First-principles data

When Lu₂MoO₄(SeO₃)₂ [P-1, no. 2] is calculated with r2SCAN, the density is 6.53 g/cm³, the energy above competing phases is 1 meV/atom and the cohesive energy is 5.45 eV/atom.

When CoB₂ (cobalt diboride) [Pnma, no. 62] is calculated with r2SCAN, the shear modulus is 167 GPa and the Young's modulus is 416 GPa.

When Li4SrP2 [R-3m] is calculated with r2SCAN, the formation energy is -1.0 eV/atom.

When CsAuPb4 [I4/mcm] is calculated with r2SCAN, the net magnetic moment is 0.0 μB/atom.

When Cu₄FeS₅ [Cmc2₁, no. 36] is calculated with PBE, the volume is 18 Å³/atom.

When TcSb₂ [Pnnm, no. 58] is calculated with r2SCAN+rVV10, the largest atomic moment is 0.78 μB, the magnetisation is 0.17 T, the size of the spin polarisation at Fermi level is 62 % and the lead of parallel spins over the best other order is 26 meV per magnetic atom.

When MnReF6 [R-3] is calculated with r2SCAN+U, the volume is 14 Å³/atom.

When AgMnCl3 [R3c] is calculated with r2SCAN+rVV10, the volume is 22 Å³/atom.

We ran r2SCAN on CaRe2O6 [P21/c] and found that its density is 7.94 g/cm³, its cohesive energy is 5.88 eV/atom and its states at Fermi level is 0.19 per eV per atom.

When UNpO₆ [Fm-3m, no. 225] is calculated with r2SCAN (remark: the magnetic order is undecided), the net magnetic moment is 0.1 μB/atom.

We ran r2SCAN on VFe₃N [P4/mmm, no. 123] and found that its density is 7.07 g/cm³, its energy above competing phases is 134 meV/atom, its cohesive energy is 5.10 eV/atom and its states at Fermi level is 0.59 per eV per atom.

When CrOI [Pmmn, no. 59] is calculated with PBE, the formation energy is -1.2 eV/atom.

When Na₃CrCl₆ [P-31c, no. 163] is calculated with r2SCAN+U, the volume is 24 Å³/atom.

We ran r2SCAN+U on SrLaTiO₄ [Fmm2, no. 42] and found that its density is 5.74 g/cm³ and its energy above competing phases is 23 meV/atom.

When antifluorite disodium telluride is calculated with r2SCAN+rVV10, the shear modulus is 12 GPa and the Young's modulus is 31 GPa.

When GdZnIn [P6₃mc, no. 186] is calculated with PBE, the volume is 24 Å³/atom.